Au6Ga (R-3, No. 148) / HISS / theoretical VBM–CBM gap 0.00 eV
CaS2 (C2/c, No. 15) / HSE06 / theoretical VBM–CBM gap 2.39 eV
Pb2TiSnO6 (Fm-3m, No. 225) / r²SCAN+rVV10 / theoretical VBM–CBM gap 3.10 eV
Cd4In2AsPN8 (Pm) / HSE06 / theoretical VBM–CBM gap 1.30 eV
C28H20N2O2S2 (P2_1/c, No. 14), external pressure of 2 GPa / HSE06+D3(BJ) / theoretical VBM–CBM gap 1.67 eV
Hf3VS8 (R-3m, No. 166) / AM05 / theoretical VBM–CBM gap 0.00 eV
Ni3Ag6InSb (Cm, No. 8), uniaxial strain ε = +0.5% along [010] / r2SCAN / theoretical VBM–CBM gap 0.00 eV
BaSb4O6 (P4/mmm, No. 123), at the lattice parameters of BaV4O6 / SCAN+rVV10 / theoretical VBM–CBM gap 0.00 eV
FeAu (R-3m) / rSCAN / theoretical VBM–CBM gap 0.00 eV
CoIn6 (P4/mmm), +1% uniaxial strain along [100] / HISS / theoretical VBM–CBM gap 0.00 eV
MgCd2HgTe4 (P3m1), P3m1 order with 30% unlike pairs / HSE06 / theoretical VBM–CBM gap 1.12 eV
Ta2Nb9 (C2/m, No. 12) / SCAN+rVV10 / theoretical VBM–CBM gap 0.00 eV